{"formula": "Tl₃SbS₃", "sg": "R3m", "case": "+2.25% [112̄0] uniaxial strain, lateral dimensions fixed", "xc": "DFT (PBEsol)", "remark": "doubtful", "static dielectric constant": 24.5}
{"formula": "rutile TiO₂", "sg": "P4₂/mnm", "xc": "DFT-LDA", "static dielectric constant": 179.2, "lab value": "static permittivity = 100 (rutile, ceramic)"}
{"formula": "3C-SiC", "case": "biaxial ε∥ = -2%, (111) plane", "xc": "DFT (PBE)", "static dielectric constant": 10.2, "lab value": "unstrained SiC (3C, F-43m): static permittivity = 9.7 (300 K)"}
{"formula": "cubic perovskite CsCdF3", "sg": "Pm-3m", "xc": "DFT (PBE)", "static dielectric constant": 10.0}
{"formula": "Y₂ScInN₄", "sg": "P2/m", "case": "biaxial ε∥ = -1.5%, (010) plane", "xc": "DFT (PBEsol)", "remark": "doubtful", "static dielectric constant": 58.6}
{"formula": "LiH", "sg": "Fm-3m", "case": "-1.6% uniaxial strain along [111]", "xc": "PBEsol+D3(BJ)", "static dielectric constant": 12.7, "lab value": "unstrained LiH (Fm-3m): static permittivity = 12.9 (298 K, 7Li isotope)"}
{"formula": "MgZnO₂", "sg": "R3̄m", "case": "-2.25% [0001] uniaxial strain, lateral dimensions fixed", "xc": "PBE+U+D3(BJ)-ATM", "static dielectric constant": 14.9}
{"formula": "LuYAl2O6", "sg": "Imm2", "case": "on the lattice of LaYAl2O6", "xc": "DFT (PBEsol)", "static dielectric constant": 59.8}